Task: estimate the r2SCAN+U result for PdNiRbF6 [C2].
Answer: formation energy per atom -2.12 eV/atom

Task: estimate the r2SCAN+rVV10 result for Ga2MgH2F6 [P-3m1].
Answer: formation energy per atom -2.40 eV/atom

Q: What does r2SCAN meta-GGA give for Na7O2I3 [I4/mmm]?
A: The formation energy per atom is -1.45 eV/atom.

Task: estimate the r2SCAN meta-GGA result for SnIn2Sr [P4/mmm].
Answer: formation energy per atom -0.40 eV/atom

Task: estimate the r2SCAN+U result for CrMgAgF6 [P-31c].
Answer: formation energy per atom -2.88 eV/atom

Task: estimate the r2SCAN+rVV10 result for CsNa2Bi [P-3m1].
Answer: formation energy per atom -0.51 eV/atom

Q: What does r2SCAN meta-GGA give for Ag2MgLa [Fm-3m]?
A: The formation energy per atom is -0.25 eV/atom.

Task: estimate the r2SCAN meta-GGA result for MnV3 [Pm-3n].
Answer: formation energy per atom -0.06 eV/atom

Task: estimate the r2SCAN meta-GGA result for PdNiLaSbAs [P4/nmm].
Answer: formation energy per atom -0.89 eV/atom

Q: What does r2SCAN meta-GGA give for SrTaF7 [P21/m]?
A: The formation energy per atom is -3.83 eV/atom.

Task: estimate the r2SCAN meta-GGA result for Y5AuGa4 [P4/mmm].
Answer: formation energy per atom -0.70 eV/atom

Task: estimate the r2SCAN meta-GGA result for Zn5NiZr [P4/mmm].
Answer: formation energy per atom -0.25 eV/atom

Task: estimate the r2SCAN meta-GGA result for dimagnesium cobalt pentahydride (Mg2CoH5) [I4mm].
Answer: formation energy per atom -0.29 eV/atom
Experimentally, Mg2CoH5 (P4/nmm) has a formation enthalpy of -215 kJ/mol.

Q: What does r2SCAN+U+rVV10 give for Fe2(C2O4)(HPO4)2·4H2O [P21/c]?
A: The formation energy per atom is -1.53 eV/atom.

Task: estimate the r2SCAN meta-GGA result for Au3Ni8Sc [R3m].
Answer: formation energy per atom -0.11 eV/atom

Task: estimate the r2SCAN meta-GGA result for NpCoPb2O8 [Cmmm].
Answer: formation energy per atom -1.66 eV/atom